Task: estimate the DFT (PBEsol) result for PdCuS2 (Pmna) (with the lattice vectors of PtCuS2).
Answer: electron-phonon resistivity at 300 K 31.5 micro-ohm cm